Simulation summary

pristine Ru(0001), reaction HfCp(NMe2)3 → C11H22HfN3* + H* (by C-H scission; HfCp(NMe2)3 = (cyclopentadienyl)tris(dimethylamido)hafnium) at a full inhibitor layer of butylphosphonic acid (bound by BuPO3H2 → PC4H10O3* + ½ H2; 5.7 per nm²), 1.57 nm² periodic slab, gas held at 10 Pa
functional: transition-state theory on rev-vdW-DF2//r²SCAN+rVV10
remark: not checked against measurements; a surface atom is drawn up, over an unknown barrier; from a constrained structure, not a true saddle; the final products' energy is unknown; the reference layer relaxed to a lower form; with estimated vibrations
log10 of the net rate per site in s⁻¹ at 150 °C, ignoring competing reactions: -101.6
log10 of the net rate per site in s⁻¹ at 250 °C, ignoring competing reactions: -83.5
log10 of the net rate per site in s⁻¹ at 350 °C, ignoring competing reactions: -71.2

amorphous Al2O3 with 7.2 OH per nm², reaction O-H* + MoO2Cl2 → O-MoO2Cl* + HCl at a full inhibitor layer of isopropanol (bound by iPrOH + OH* → C3H7O* + H2O; 3.6 per nm²), less one molecule per cell,, 1.11 nm² cell, gas at 10 Pa
functional: transition-state theory on HSE06-D3(BJ)//r²SCAN+rVV10
remark: not checked against measurements; one patch of a glass that a learned potential made; the slab has a lower form; with estimated vibrations
log10 of the net rate per site in s⁻¹ at 250 °C, ignoring competing reactions: 1.7
log10 of the net rate per site in s⁻¹ at 400 °C, ignoring competing reactions: 1.1
log10 of the net rate per site in s⁻¹ at 550 °C, ignoring competing reactions: 0.8

amorphous HfO2 with 6.7×10¹⁴ OH/cm², reaction O-H* + HfCl4 → O-HfCl3* + HCl at a full inhibitor layer of benzenethiol (bound by PhSH + OH* → C6H5S* + H2O; 4.2 per nm²), less one molecule per cell,, 1.19 nm² periodic slab, gas held at 10 Pa
functional: transition-state theory on ωB97M-V//r²SCAN+rVV10
remark: not checked against measurements; a higher saddle may lie on the way; no saddle was found; one patch of a glass that a learned potential made; the products lie above the transition state; with estimated vibrations
log10 of the net rate per site in s⁻¹ at 150 °C, ignoring competing reactions: -6.2
log10 of the net rate per site in s⁻¹ at 250 °C, ignoring competing reactions: -2.1
log10 of the net rate per site in s⁻¹ at 350 °C, ignoring competing reactions: -1.2

amorphous SiO2 surface with 4.1 F atoms per nm², reaction SiMe3(NMe2) → SiMe3* + NMe2* (opening one of the surface's Si-O bonds; SiMe3(NMe2) = (dimethylamino)trimethylsilane), 1.45 nm² periodic slab, gas held at 10 Pa
functional: transition-state theory on optB88-vdW//r²SCAN+rVV10
remark: r2SCAN+rVV10 missed its lab check on sticking probabilities; an unconfirmed saddle; one patch of a glass that a learned potential made; the slab has a lower form; with estimated vibrations
log10 of the net rate per site in s⁻¹ at 150 °C, ignoring competing reactions: -7.9
log10 of the net rate per site in s⁻¹ at 250 °C, ignoring competing reactions: -7.1
log10 of the net rate per site in s⁻¹ at 350 °C, ignoring competing reactions: -6.5
log10 of the net rate per site in s⁻¹ at 450 °C, ignoring competing reactions: -6.2

amorphous Si3N4 with 4.3 NH2 and 4.3 NH per nm², reaction [CH3O3S]* + Ru(tmm)(CO)3 → [CH3O3S]Ru(tmm)(CO)2* + CO (Ru(tmm)(CO)3 = tricarbonyl(trimethylenemethane)ruthenium) at a full inhibitor layer of methanesulfonic acid (bound by MeSO3H + NH2* → CH3SO3* + NH3; 3.4 per nm²), less one molecule per cell,, 1.16 nm² cell, gas at 10 Pa
functional: transition-state theory on optB88-vdW//r²SCAN+rVV10
remark: not checked against measurements; an unconfirmed saddle; its edge-sharing tetrahedra may be unusually reactive; one patch of a glass that a learned potential made; the slab has a lower form; with estimated vibrations
log10 of the net rate per site in s⁻¹ at 150 °C, ignoring competing reactions: -13.3
log10 of the net rate per site in s⁻¹ at 250 °C, ignoring competing reactions: -10.8
log10 of the net rate per site in s⁻¹ at 350 °C, ignoring competing reactions: -9.1

pristine W(110), reaction Hf(MeCp)2Me(OMe) → Hf(MeCp)2(OMe)* + Me* (Hf(MeCp)2Me(OMe) = methoxo(methyl)bis(methylcyclopentadienyl)hafnium) at a full inhibitor layer of 3-hexyne (bound by hexyne → C6H9* + ½ H2; 3.4 per nm²), 1.48 nm² periodic slab, gas held at 10 Pa
functional: transition-state theory on optB88-vdW//r²SCAN+rVV10
remark: not checked against measurements; a product has no bond to the surface, and might desorb; with estimated vibrations
log10 of the net rate per site in s⁻¹ at 150 °C, ignoring competing reactions: -29.0
log10 of the net rate per site in s⁻¹ at 250 °C, ignoring competing reactions: -24.5
log10 of the net rate per site in s⁻¹ at 350 °C, ignoring competing reactions: -21.4